DFT results

At the PBEsol on HSE06 geometries level, substitutional Cu on the Ga site in wurtzite gallium(III) nitride (charge -1, spin 1/2, about Cs symmetry, nucleus: Ga with 4 N at 1.90 to 1.96 Å, 3.17 Å from the atom with the most spin, mean of 2 alike) (remark: not a gapped ground state in this method) shows a quadrupole coupling eQVzz/h of ⁶⁹Ga of -14.5 MHz and a net spin on the atom (in its Voronoi cell) of 0.000 electrons.